DFT results

Formula	System	Functional	Remark	Result
a-SiO2 with an OH site density of 4.1 sites/nm²	reaction O-H* + HfCp(OMe)3 → O-Hf(C5H5)(OMe)2* + MeOH (HfCp(OMe)3 = (cyclopentadienyl)trimethoxohafnium) at a full inhibitor layer of acetic acid (bound by AcOH + OH* → C2H3O2* + H2O; 3.4 per nm²), less one molecule per cell,, surface cell area 1.45 nm², p = 10 Pa	transition-state theory on HSE06-D3(BJ)//r2SCAN+rVV10	not checked against measurements; one patch of a glass that a learned potential made; the slab has a lower form; with estimated vibrations	activation energy of the reaction from the adsorbed state, from the local Arrhenius slope at 250 °C 0.40 eV; log10 of the surface reaction rate constant relative to the adsorbed state, k in s⁻¹, T = 250 °C 9.3; base-10 logarithm of the reverse rate coefficient in s⁻¹ at 250 °C 7.5; log10 γ (γ = reaction probability per collision) at 250 °C -3.1
a-Si3N4 with 4.3 NH2/nm² and 4.3 NH/nm²	reaction [C5H7O2]* + RuO4 → [C5H7O2]O2RuO2* at a full inhibitor layer of acetylacetone (enol) (bound by Hacac + NH2* → C5H7O2* + NH3; 3.4 per nm²), surface cell area 1.16 nm², p = 10 Pa	transition-state theory on optB88-vdW//r2SCAN+rVV10	not checked against measurements; its edge-sharing tetrahedra may be unusually reactive; one patch of a glass that a learned potential made; the slab has a lower form; with estimated vibrations	activation energy of the reaction from the adsorbed state, from the local Arrhenius slope at 250 °C 0.18 eV; log10 of the surface reaction rate constant relative to the adsorbed state, k in s⁻¹, T = 250 °C 10.1; base-10 logarithm of the reverse rate coefficient in s⁻¹ at 250 °C 0.8; log10 of forward reaction events per site per second at 250 °C, disregarding the reverse reaction 3.2
bare tungsten(110)	reaction Hf(NMe2)4 → C8H23HfN4* + H* (by C-H scission; Hf(NMe2)4 = tetrakis(dimethylamido)hafnium) at a full inhibitor layer of thiophene (bound by thiophene → C4H4S*; 2.7 per nm²), less one molecule per cell,, surface cell area 1.48 nm², p = 10 Pa	transition-state theory on r2SCAN+rVV10	not checked against measurements; with estimated vibrations	activation energy of the reaction from the adsorbed state, from the local Arrhenius slope at 250 °C 0.47 eV; log10 of the attempt frequency for reaction from the adsorbed state in s⁻¹ at 250 °C 8.5; log10 of the surface reaction rate constant relative to the adsorbed state, k in s⁻¹, T = 250 °C 4.0; base-10 logarithm of the reverse rate coefficient in s⁻¹ at 250 °C 1.6; log10 γ (γ = reaction probability per collision) at 250 °C -5.4
bare ruthenium(0001)	reaction AlCl3 → AlCl2* + Cl* at a full inhibitor layer of aniline (bound by aniline → C6H6N* + ½ H2; 1.9 per nm²), surface cell area 1.57 nm², p = 10 Pa	transition-state theory on r2SCAN+rVV10	not checked against measurements; an unconfirmed saddle; with estimated vibrations	activation energy of the reaction from the adsorbed state, from the local Arrhenius slope at 250 °C 0.20 eV; log10 of the attempt frequency for reaction from the adsorbed state in s⁻¹ at 250 °C 13.1; log10 of the surface reaction rate constant relative to the adsorbed state, k in s⁻¹, T = 250 °C 11.1; base-10 logarithm of the reverse rate coefficient in s⁻¹ at 250 °C 0.6; log10 γ (γ = reaction probability per collision) at 250 °C 0.0
bare copper(111)	reaction HfCl4 → HfCl3* + Cl* at a full inhibitor layer of 1-octanethiol (bound by OctSH → C8H17S* + ½ H2; 6.1 per nm²), surface cell area 1.48 nm², p = 10 Pa	transition-state theory on rev-vdW-DF2//r2SCAN+rVV10	not checked against measurements; from a constrained structure, not a true saddle; the inhibitors move aside, over an unknown barrier; with estimated vibrations	activation energy of the reaction from the adsorbed state, from the local Arrhenius slope at 250 °C 3.59 eV; log10 of the surface reaction rate constant relative to the adsorbed state, k in s⁻¹, T = 250 °C -21.8; log10 γ (γ = reaction probability per collision) at 250 °C -36.6
clean TiN(100) surface	reaction Ru(chd)(CO)3 → Ru(chd)(CO)2* + CO* (Ru(chd)(CO)3 = tricarbonyl(1,3-cyclohexadiene)ruthenium), surface cell area 1.16 nm², p = 10 Pa	transition-state theory on rev-vdW-DF2//r2SCAN+rVV10	this method missed its lab check on sticking probabilities	activation energy of the reaction from the adsorbed state, from the local Arrhenius slope at 250 °C 0.62 eV; log10 of the surface reaction rate constant relative to the adsorbed state, k in s⁻¹, T = 250 °C 7.7; base-10 logarithm of the reverse rate coefficient in s⁻¹ at 250 °C 7.1; log10 of forward reaction events per site per second at 250 °C, disregarding the reverse reaction 1.6